Compound & Symmetry & System & Method & Remark & Energy to exchange two nearby atoms [eV] \\
\hline
C$_{34}$H$_{18}$O$_{20}$Sr$_{5}$ & P$\bar{1}$ & C–O antisite pair, charge: 0 & r²SCAN+rVV10 & ends as another defect, in which an exchanged atom lies far from the site that it was given & 3.00 \\
Rh$_{2}$Si & Pnma & Rh–Si antisite pair, charge: 0 & DFT (r2SCAN) & - & 3.23 \\
La4Si2O7Se3 & I41/amd & La and Si on each other's sites, charge: 0 & DFT (r2SCAN) & ends as another defect, in which an exchanged atom lies far from the site that it was given & 5.48 \\
α-Tb$_{2}$S$_{3}$ & - & S–Tb antisite pair, charge: 0 & DFT (r2SCAN) & ends as another defect, in which an exchanged atom lies far from the site that it was given & 5.58 \\
Ag$_{2}$OF$_{2}$ & C2/m & F–O antisite pair, charge: 0 & DFT (r2SCAN) & - & 2.40 \\
C$_{8}$H$_{8}$CdN$_{6}$S$_{2}$ & P2$_{1}$/c & N–S antisite pair, charge: 0 & r²SCAN+rVV10 & - & 0.51 \\
Al$_{9}$Co$_{3}$Nd$_{2}$ & Cmcm & Al–Co antisite pair, charge: 0 & DFT (r2SCAN) & - & 1.07 \\
rutile-type IrO$_{2}$ & - & Ir–O antisite pair, charge: 0 & DFT (r2SCAN) & - & 6.94 \\
Sr$_{2}$Sb & I4/mmm & Sb–Sr antisite pair, charge: 0 & r²SCAN+rVV10 & - & 3.66 \\
Zn$_{11}$Pr & I4$_{1}$/amd & Pr–Zn antisite pair, charge: 0 & DFT (r2SCAN) & ends as another defect, in which an exchanged atom lies far from the site that it was given & 3.55 \\
tetragonal CdCu$_{2}$GeSe$_{4}$ & - & Cd–Cu antisite pair, charge: 0 & DFT (r2SCAN) & - & 0.30 \\
WSn$_{2}$O$_{5}$ & P2$_{1}$/c & Sn–W antisite pair, charge: 0 & r²SCAN+rVV10 & - & 1.95 \\
Cu2FeGeS4 & I-42m & Cu and Fe on each other's sites, charge: 0 & DFT (r2SCAN) & - & 0.28 \\
hexagonal RuScSi & - & Ru–Sc antisite pair, charge: 0 & DFT (r2SCAN) & - & 3.14 \\
δ-GeS$_{2}$ & I4$_{1}$/acd & Ge–S antisite pair, charge: 0 & r²SCAN+rVV10 & ends as another defect, in which an exchanged atom lies far from the site that it was given & 2.89 \\
PdNi$_{3}$Si$_{4}$ & P2$_{1}$/m & Ni–Pd antisite pair, charge: 0 & DFT (r2SCAN) & - & 0.09 \\
Cu3Si & Pmmn & Cu and Si on each other's sites, charge: 0 & DFT (r2SCAN) & - & 0.72 \\
Ca5Ge2N6 & C2/m & Ca and Ge on each other's sites, charge: 0 & DFT (r2SCAN) & - & 3.65 \\
GaSc$_{3}$C & Pm$\bar{3}$m & Ga–Sc antisite pair, charge: 0 & DFT (r2SCAN) & - & 5.56 \\
Pr2Ru2O7 & Fd-3m & Pr and Ru on each other's sites, charge: 0 & DFT (r2SCAN) & - & 3.05 \\
rocksalt TaC & Fm$\bar{3}$m & C–Ta antisite pair, charge: 0 & DFT (r2SCAN) & - & 16.15 \\
ZnGa4As4S & R3m & Ga and Zn on each other's sites, charge: 0 & DFT (r2SCAN) & - & 0.49 \\
IrCuSr$_{3}$O$_{6}$ & C2/c & Cu–Sr antisite pair, charge: 0 & DFT (r2SCAN) & ends as another defect, in which an exchanged atom lies far from the site that it was given & 1.68 \\
WYB$_{4}$ & Pbam & B–W antisite pair, charge: 0 & DFT (r2SCAN) & ends as another defect, in which an exchanged atom lies far from the site that it was given & 6.50 \\
ordered CdTe$_{0.25}$Se$_{0.75}$ & P$\bar{4}$3m & Cd–Te antisite pair, charge: 0 & r²SCAN+rVV10 & - & 4.45 \\
CdAg$_{2}$SiSeS$_{3}$ & Cm & Ag–Cd antisite pair, charge: 0 & DFT (r2SCAN) & - & 0.20 \\
Al$_{16}$Pd$_{7}$Hf$_{6}$ & Fm$\bar{3}$m & Al–Pd antisite pair, charge: 0 & DFT (r2SCAN) & - & 1.13 \\
Ru$_{2}$SrO$_{6}$ & P$\bar{3}$1m & Ru–Sr antisite pair, charge: 0 & DFT (r2SCAN) & - & 6.37 \\
MoVCrO$_{7}$ & P$\bar{1}$ & Mo–V antisite pair, charge: 0 & r²SCAN+U & - & 0.60 \\
GaAuMg & P$\bar{6}$2m & Au–Ga antisite pair, charge: 0 & DFT (r2SCAN) & - & 0.60 \\
stannite HgCu$_{2}$GeS$_{4}$ & - & Cu–Hg antisite pair, charge: 0 & DFT (r2SCAN) & - & 0.34 \\
SrNbF7 & P21/m & Nb and Sr on each other's sites, charge: 0 & DFT (r2SCAN) & - & 5.60 \\